Simulation summary

formula; space group; system; theory; result
half-Heusler ScNiSb; F-43m; -; r2SCAN; volume 18.8 Å³ per atom
CsSmO2; R-3m; on the lattice of RbSmO2; HSE06; magnetic moment 1.25 μB per atom